Computed values

r2SCAN predicts that CSnV₂ MAX phase has a ΔHf of -0.41 eV atom⁻¹.
BEEF-vdW gives Cl₆InSb [P312] an effective mass of electrons of 0.97 m_e.
PET-OMat-S (machine-learned potential) predicts that Ir₃Mg [Imm2] (at 12 GPa) (remark: without LO-TO splitting) has a highest phonon wavenumber at q = 0 (without LO–TO splitting) of 365 cm-1.
MACE-MPA-0 (machine-learned potential) gives Zr4GeSi [I422] (-4.5% biaxial strain in the (100) plane) a cell volume per atom of 18.7 Å³/atom.
r²SCAN+D3(BJ) gives Ir2CuAl [Fm-3m] a ΔHf of -0.41 eV atom⁻¹.
MACE-MPA-0+D3(BJ) (machine-learned potential) gives B1 zinc oxide (applied [110]–[001] shear of +5.4%) a strain energy per atom of 8.042 meV per atom and a shear stress component of 4.742 GPa.
WC predicts that tantalum diboride [P6₃/mmc] (remark: doubtful: it includes the strain energy of another functional's geometry) has a ΔHf of -0.75 eV atom⁻¹. Experiment gives TaB2 (P6/mmm) a formation enthalpy of -50.2 kcal/mol.
PBEsol predicts that Bi₄Ir₄Se₃Te [R3] has an effective mass of electrons of 0.38 m_e.
PBEsol gives BeMg₃Te₄ [Cm] (-1% uniaxial deformation along [010]) a lowest q = 0 optical phonon frequency ν_opt (minus sign if imaginary) of 36.13 cm-1, an average ε∞ of 6.167 and a long-wavelength refractive index n∞ averaged over polarisation directions of 2.483.
TM gives Au₃HgMg₂Y₂ [I4mm] an electronic density of states near the Fermi level (within about 0.2 eV) of 0.546 states/eV per atom.
BEEF-vdW predicts that S₃Se₃VZr₂ [P1] has a cell volume per atom of 24.5 Å³/atom.
HSE06 predicts that AlMoRh [I4mm] has a ΔHf of -0.59 eV atom⁻¹.
vdW-DF3-opt2 gives As₃Sn [Pmm2] (remark: doubtful) a mean Fermi velocity ⟨vF⟩ of 5.581 10⁵ m/s.
BEEF-vdW gives Co₃Rh₂ [I4/mmm] a magnetic moment of 1.08 μ_B/atom.
HSE12s gives InNi₂ [Fd3̄m] a theoretical band gap of 0.00 eV.
PET-MAD-S 1.6 (machine-learned potential) gives As₃Ga₂In₃Sb₂ [Imm2] a lowest q = 0 optical phonon frequency ν_opt (minus sign if imaginary) of 35.47 cm-1.
HSE12 predicts that RbNa2Sc3S6 [Cm] (on the lattice of RbNa2Sc3Se6) (remark: doubtful: a control may not isolate what it is meant to, or may not be quite as described; without LO-TO splitting) has a highest phonon wavenumber at q = 0 (without LO–TO splitting) of 322 cm-1.
vdW-DF3-opt2 gives GaGePt [F4̄3m] (lattice fixed to that of CoGaGe) an electronic density of states near the Fermi level (within about 0.2 eV) of 0.283 states/eV per atom and a mean Fermi velocity ⟨vF⟩ of 10.23 10⁵ m/s.
PBEsol+DMFT predicts that MoN [Pm-3m] has a largest lasting magnetic moment of any d shell in the paramagnetic regime of 0.085 μ_B, a max. d-shell μ_inst of 1.703 μ_B and a quasiparticle mass enhancement 1/Z of 1.113.
PET-MAD-S 1.6 (machine-learned potential) gives MoNi [Pmma] (+2.25% shear strain between [001] and [100]) (remark: without LO-TO splitting) a highest phonon wavenumber at q = 0 (without LO–TO splitting) of 263 cm-1.
HSE06 gives CuLi₅O₄ [C2/m] ((100) plane strained biaxially by -1.5%) a theoretical band gap of 2.78 eV.
rev-vdW-DF2 gives BaCaSe₄Sr₂ [P2/m] (remark: without LO-TO splitting) a highest phonon wavenumber at q = 0 (without LO–TO splitting) of 190 cm-1.
TM predicts that Br₆MgRbSc [P312] has a theoretical smallest direct gap of 3.482 eV.
PBEsol gives NiO₃Zr [R3̄] a maximum atom-resolved spin moment of 1.559 μ_B.
optB88-vdW predicts that Cl₆CsGaInK [R3] has a ΔHf of -1.69 eV atom⁻¹.
MACE-MPA-0 (machine-learned potential) gives CaNa₂Se₄Si [I4̄2m] a single-crystal elastic constant C11 of 42.79 GPa, a single-crystal elastic constant C12 of 11.92 GPa, a single-crystal elastic constant C13 of 17.83 GPa, a single-crystal elastic constant C33 of 75.74 GPa and a single-crystal elastic constant C44 of -5.18 GPa.
r²SCAN+D3(BJ) gives AlGa₂InSe₃Te [Cm] ((100) plane strained biaxially by -0.8%) a lowest q = 0 optical phonon frequency ν_opt (minus sign if imaginary) of 48.23 cm-1.
r2SCAN gives ordered Hf₀.₅Zr₀.₅O₂ [Cmmm] ((100) plane strained biaxially by +1%) a cell volume per atom of 12.8 Å³/atom.
PET-OMat-S (machine-learned potential) predicts that Au₄BaSb [F4̄3m] has a compression modulus of 73 GPa.
PBEsol predicts that AuBa₂BrO₂ [R3̄m] (remark: doubtful) has a hole eff. mass (directional harmonic avg.) of 3.941 m_e.
PBEsol gives Ra2AsPH2 [Pm] a cell volume per atom of 26.6 Å³/atom.
BEEF-vdW gives baddeleyite (zirconia) a ΔHf of -3.49 eV atom⁻¹. In the lab, it shows a formation enthalpy of -1100.6 kJ/mol (monoclinic, 298 K).